Tl4Se5Te (space group I4/m, no. 87) was studied in hybrid DFT (HSE06), where its calculated band-gap energy equals 0.00 eV.
Within DFT (PBEsol), lead metasilicate (PbSiO3) (space group Pm-3m, no. 221) is found to have a harmonic mean of the directional hole effective masses of 0.461 m0.
Within r²SCAN+D3(BJ), SrCuSeF (space group P4/nmm, no. 129) (on the lattice of SrCuSF) (remark: doubtful) is found to have a harmonic mean of the directional hole effective masses of 0.714 m0.
TaCd12 (space group Im-3, no. 204) was studied in MACE-MPA-0 (machine-learned potential), where its B0 equals 52 GPa.
K2AgAuSe2 (space group C2/m, no. 12) was studied in DFT (r2SCAN), where its volumetric mass density equals 5.090 g/cc, its mean NN distance equals 2.752 Å, its a equals 8.316 Å, its lattice parameter b equals 6.540 Å, its c-axis lattice parameter equals 6.493 Å and its ∠(a, c) of the conventional cell equals 91.69 °.
Within DFT (PBEsol), LaCoPtSi2 (space group P4/nmm, no. 129) (spins ferromagnetic) is found to have an a of 4.166 Å, a c-axis lattice parameter of 9.682 Å, a volumetric mass density of 8.878 g/cc and a mean NN distance of 2.537 Å.
Within MS0, FeNb2S6 (space group Cm, no. 8) (-1.6% uniaxial strain along [010]) (remark: doubtful) is found to have a harmonic mean of the directional hole effective masses of 2.784 m0.
RuPtRhAl (space group F-43m, no. 216) was studied in hybrid DFT (HSE06), where its Fermi velocity averaged over the Fermi surface equals 2.667 10⁵ m/s.